Crystal	Symmetry	Functional	Result	experiment
W₃BeN₆	No. 6	r2SCAN	theoretical density 11.54 g/cc; cohesive energy per atom 6.22 eV/atom	-
molybdenum oxytetrachloride	No. 2	r2SCAN+rVV10	theoretical density 2.96 g/cc; decomposition energy (negative if stable) 7 meV atom⁻¹; cohesive energy per atom 3.65 eV/atom	-
GdPt3Si	P4mm	r2SCAN	theoretical density 14.33 g/cc; decomposition energy (negative if stable) -45 meV atom⁻¹; cohesive energy per atom 6.29 eV/atom; electronic density of states at the Fermi level N(E_F) 0.49 per eV per atom	-
K₄TeI₂	No. 91	r2SCAN+rVV10	theoretical density 2.35 g/cc; decomposition energy (negative if stable) 118 meV atom⁻¹; cohesive energy per atom 2.67 eV/atom	-
NaBeF3	P213	r2SCAN	theoretical density 2.35 g/cc; decomposition energy (negative if stable) 112 meV atom⁻¹; cohesive energy per atom 4.72 eV/atom	-
Ni2SiO4	Fd-3m	r2SCAN+U+rVV10	theoretical density 5.36 g/cc; decomposition energy (negative if stable) -18 meV atom⁻¹	density 5.348 g/cm³ (γ (spinel), 296 K, X-ray diffraction)
MoTl₄O₅	No. 4	r2SCAN	theoretical density 6.74 g/cc; decomposition energy (negative if stable) 54 meV atom⁻¹; cohesive energy per atom 4.13 eV/atom	-
beryllium sulfate	No. 216	r2SCAN	theoretical density 1.97 g/cc; decomposition energy (negative if stable) 83 meV atom⁻¹; cohesive energy per atom 4.92 eV/atom	BeSO4 (tetragonal, I-4): density 2.443 g/cm³ (298 K)
In₂NbSc	No. 123	r2SCAN	theoretical density 7.44 g/cc; decomposition energy (negative if stable) 111 meV atom⁻¹; cohesive energy per atom 4.05 eV/atom; electronic density of states at the Fermi level N(E_F) 0.63 per eV per atom	-
RuBaO₄	No. 121	r2SCAN	theoretical density 4.53 g/cc; cohesive energy per atom 5.05 eV/atom	-
Fe₃CoCaNa₃O₈	No. 1	r2SCAN	theoretical density 3.54 g/cc; decomposition energy (negative if stable) 53 meV atom⁻¹; cohesive energy per atom 4.77 eV/atom	-
VMoCo2B6	Amm2	PBE	theoretical density 6.73 g/cc; decomposition energy (negative if stable) 30 meV atom⁻¹; cohesive energy per atom 6.42 eV/atom; electronic density of states at the Fermi level N(E_F) 0.36 per eV per atom	-
Pt₂CuO₄	No. 131	r2SCAN	theoretical density 10.41 g/cc; decomposition energy (negative if stable) 36 meV atom⁻¹; cohesive energy per atom 4.42 eV/atom; electronic density of states at the Fermi level N(E_F) 0.36 per eV per atom	-
SrNaN	No. 189	r2SCAN	theoretical density 4.10 g/cc; decomposition energy (negative if stable) 231 meV atom⁻¹; cohesive energy per atom 2.77 eV/atom	-
GaLiK₂F₆	No. 225	r2SCAN	theoretical density 3.59 g/cc; decomposition energy (negative if stable) -46 meV atom⁻¹; cohesive energy per atom 4.26 eV/atom	-
TlCdN₃O₆	No. 146	r2SCAN	theoretical density 4.93 g/cc; decomposition energy (negative if stable) 106 meV atom⁻¹; cohesive energy per atom 3.63 eV/atom	-
HfPtLuKO₆	No. 146	r2SCAN+rVV10	theoretical density 9.06 g/cc; decomposition energy (negative if stable) 140 meV atom⁻¹; cohesive energy per atom 6.08 eV/atom	-
Cs3SnF5	Amm2	r2SCAN	theoretical density 4.36 g/cc; cohesive energy per atom 3.80 eV/atom	-
RuCrCa₂O₆	No. 14	r2SCAN	theoretical density 4.98 g/cc; decomposition energy (negative if stable) -37 meV atom⁻¹; cohesive energy per atom 5.53 eV/atom	-
Ge₂As₂Te	No. 36	r2SCAN+rVV10	theoretical density 5.39 g/cc; decomposition energy (negative if stable) 70 meV atom⁻¹; cohesive energy per atom 3.34 eV/atom	-
Mn₂MgCl₆	No. 58	r2SCAN+U	theoretical density 2.86 g/cc; decomposition energy (negative if stable) 20 meV atom⁻¹	-
TiZrCl	No. 164	vdW-DF-cx	theoretical density 4.87 g/cc; electronic density of states at the Fermi level N(E_F) 0.99 per eV per atom	-
wolframite nickel tungstate	-	r2SCAN+U	theoretical density 7.91 g/cc; decomposition energy (negative if stable) -61 meV atom⁻¹	-
LaPtGe	P-62m	r2SCAN	theoretical density 10.11 g/cc; decomposition energy (negative if stable) 29 meV atom⁻¹; cohesive energy per atom 5.67 eV/atom; electronic density of states at the Fermi level N(E_F) 0.37 per eV per atom	-